Formula; Space group; System; Theory; Remark; Result
intermetallic FeCoNi; P3m1; -; DFT-PBEsol; -; "ωp ∥ c 5.221 eV; ⟨ρλ⟩ (orientational average) 6.692 10⁻¹⁶ Ω m²; ρ0λ within the basal plane 5.987 10⁻¹⁶ Ω m²; ρ × λ parallel to the c axis 8.756 10⁻¹⁶ Ω m²"
L10 AuNi; -; -; DFT-PBE; -; "ωp ∥ c 5.772 eV; ⟨ρλ⟩ (orientational average) 6.905 10⁻¹⁶ Ω m²; ρ0λ within the basal plane 7.050 10⁻¹⁶ Ω m²; ρ × λ parallel to the c axis 6.632 10⁻¹⁶ Ω m²; Poisson's ratio (Voigt–Reuss–Hill average) 0.413"
intermetallic TaRuCoAl; P4mm; -; DFT-PBEsol; doubtful; ωp ∥ c 1.923 eV
intermetallic FeCo2Ni; P4mm; -; DFT-PBE; -; "ωp ∥ c 5.567 eV; ⟨ρλ⟩ (orientational average) 7.228 10⁻¹⁶ Ω m²; ρ0λ within the basal plane 6.261 10⁻¹⁶ Ω m²; ρ × λ parallel to the c axis 10.46 10⁻¹⁶ Ω m²"
FeCo2Pd; P4mm; -; DFT-PBE; -; "ωp ∥ c 5.268 eV; ⟨ρλ⟩ (orientational average) 7.812 10⁻¹⁶ Ω m²; ρ0λ within the basal plane 6.489 10⁻¹⁶ Ω m²; ρ × λ parallel to the c axis 13.20 10⁻¹⁶ Ω m²"
intermetallic CoPd; P-6m2; using the CoCu cell parameters; DFT-PBE; -; "ωp ∥ c 6.537 eV; ⟨ρλ⟩ (orientational average) 5.981 10⁻¹⁶ Ω m²; ρ0λ within the basal plane 5.670 10⁻¹⁶ Ω m²; ρ × λ parallel to the c axis 6.716 10⁻¹⁶ Ω m²"
hafnium tantalum nitride (HfTaN2); P-3m1; -; DFT-PBEsol; doubtful; ωp ∥ c 3.872 eV
HfNb2CN2; I4mm; using the TiNb2CN2 cell parameters; DFT-PBE; doubtful; "ωp ∥ c 2.794 eV; ρ × λ parallel to the c axis 35.62 10⁻¹⁶ Ω m²"
D022 VPt3; I4/mmm; -; DFT-PBE; not the ground state; "ωp ∥ c 4.485 eV; ⟨ρλ⟩ (orientational average) 9.614 10⁻¹⁶ Ω m²; ρ0λ within the basal plane 9.367 10⁻¹⁶ Ω m²; ρ × λ parallel to the c axis 10.15 10⁻¹⁶ Ω m²"
intermetallic IrCu; P4/mmm; using the AlCu cell parameters; DFT-PBE; -; "ωp ∥ c 6.152 eV; ⟨ρλ⟩ (orientational average) 4.851 10⁻¹⁶ Ω m²; ρ0λ within the basal plane 4.504 10⁻¹⁶ Ω m²; ρ × λ parallel to the c axis 5.732 10⁻¹⁶ Ω m²"
intermetallic NiMo2; I4/mmm; -; DFT-PBEsol; doubtful; "ωp ∥ c 4.488 eV; ρ × λ parallel to the c axis 6.780 10⁻¹⁶ Ω m²"
tungsten niobium carbide (WNbC); P3m1; using the TaNbC cell parameters; DFT-PBEsol; doubtful; ωp ∥ c 5.822 eV